With HSE06, we obtain for the (11-20) surface of CsRbY2Se4 [P-6m2] (6.3 Å film) a calculated energy band gap of 2.48 eV.
With r2SCAN, we obtain for cubic LiNbRhIn [F-43m, cubic] a B_0 of 149 GPa.
With PBEsol, we obtain for a (001) slab of orthorhombic NaCdAs [Pnma, orthorhombic] (film thickness 8.0 Å) a surface energy per unit area of 0.50 J/m².
Calculations on a neutral Ge vacancy (6-fold site) in CdZnGeO4 [Cm] (28-atom cell, from the pure elements) with r2SCAN yield a defect formation enthalpy ΔH_f of 10.41 eV.
With PBEsol, we obtain for the (100) surface of Pt2CuAl [I4/mmm] (8.0 Å film) a surface energy per unit area of 2.19 J/m².
Calculations on Sc5Pt4Ga [P4/mmm] with PBEsol (remark: without LO-TO splitting) yield a top zone-centre optical mode of 277 1/cm.
With HISS, we obtain for hexagonal PdAu3 [P6_3/mmc, hexagonal] (remark: doubtful) a density of states within about 0.4 eV of the Fermi energy of 0.234 states/eV per atom.
Calculations on a (100) slab of tetragonal HfAsP [P4/nmm, tetragonal] (film thickness 7.2 Å) with r2SCAN yield a mean nearest-neighbour distance of 2.623 Å, a separation of the film's two opposite outermost atomic planes of 5.642 Å and a shortest interatomic distance d_min of 2.431 Å.
With HISS, we obtain for a neutral Pd vacancy in SrMg4Pd2 [P42/mnm] (28-atom cell) a density of states within about 0.4 eV of the Fermi energy of 0.372 states/eV per atom.
With r2SCAN, we obtain for tetragonal Mg3Sn5O8 [P4mm, tetragonal] (remark: doubtful: it includes the strain energy of another functional's geometry) a heat of formation of -1.76 eV atom⁻¹.
Calculations on neutral Fe on the Sb site in tetragonal Ti2FeCoSb2 [P-4m2, tetragonal] (24-site supercell) with PBEsol yield a density of states within about 0.4 eV of the Fermi energy of 0.782 states/eV per atom, a net spin magnetisation per cell of 0.000 Bohr magnetons and a largest on-site spin moment of 0.000 Bohr magnetons.
Calculations on CaZnSi [P63/mmc] with LDA yield a density of states within about 0.4 eV of the Fermi energy of 0.289 states/eV per atom.
With r2SCAN, we obtain for a (110) slab of cubic Rb2OsF6 [Fm-3m, cubic] (film thickness 12.2 Å) an electron affinity χ of 4.26 eV.
With PBEsol, we obtain for a Bi dopant on a Sn site in tetragonal CaNi4Sn2 [I4/mcm, tetragonal] (1/8 substitution) a density of states within about 0.4 eV of the Fermi energy of 0.657 states/eV per atom.
With HSE06, we obtain for a neutral Si vacancy (site 2 of 5) in monoclinic Sn2Si5 [C2/m, monoclinic] (42-atom supercell, Sn-rich conditions) (remark: doubtful: it includes the strain energy of another functional's geometry) a defect formation enthalpy ΔH_f of 2.48 eV.
With SG4, we obtain for trigonal MgLaAg [P31m, trigonal] a density of states within about 0.4 eV of the Fermi energy of 0.952 states/eV per atom.